Simulation summary

Task: estimate the r²SCAN+rVV10 result for the (100) surface of PtPb2 (I4/mcm).
Answer: work function φ 3.74 eV